{"formula": "rhombohedral Pb6ZnSe7", "sg": "R-3m, #166", "xc": "PBEsol", "enthalpy of formation [eV atom⁻¹]": -0.5}
{"formula": "tetragonal Mn2CoFe", "sg": "P4/mmm, #123", "xc": "LDA", "enthalpy of formation [eV atom⁻¹]": 0.1}
{"formula": "monoclinic Mg3HgS2Se2", "sg": "Cm, #8", "xc": "PET-OMat-S (machine-learned potential)", "enthalpy of formation [eV atom⁻¹]": -1.0}
{"formula": "VSn2S3Se3", "sg": "P3m1", "xc": "vdW-DF-cx", "remark": "doubtful: it includes the strain energy of another functional's geometry", "enthalpy of formation [eV atom⁻¹]": -0.6}
{"formula": "orthorhombic IrWO5", "sg": "Amm2, #38", "xc": "r2SCAN", "enthalpy of formation [eV atom⁻¹]": -1.5}
{"formula": "monoclinic HfZr2N3", "sg": "P2_1/m, #11", "xc": "PET-MAD-S 1.6 (machine-learned potential)", "enthalpy of formation [eV atom⁻¹]": -2.0}
{"formula": "monoclinic Mo4STe7", "sg": "Cm, #8", "xc": "rev-vdW-DF2", "enthalpy of formation [eV atom⁻¹]": -0.3}
{"formula": "orthorhombic CoPd2Si6", "sg": "Immm, #71", "xc": "LDA", "remark": "doubtful: it includes the strain energy of another functional's geometry", "enthalpy of formation [eV atom⁻¹]": -0.4}
{"formula": "monoclinic Pt2NiIn", "sg": "C2/m, #12", "xc": "LDA", "enthalpy of formation [eV atom⁻¹]": -0.2}
{"formula": "trigonal Zn6S5Se", "sg": "P3m1, #156", "xc": "PBE", "enthalpy of formation [eV atom⁻¹]": -0.8}
{"formula": "hexagonal Mg4SeTe3", "sg": "P-6m2, #187", "xc": "AM05", "remark": "doubtful: it includes the strain energy of another functional's geometry", "enthalpy of formation [eV atom⁻¹]": -0.9}
{"formula": "monoclinic Pb3Ti2SnO9", "sg": "Cm, #8", "xc": "PBE", "remark": "doubtful: it includes the strain energy of another functional's geometry", "enthalpy of formation [eV atom⁻¹]": -1.9}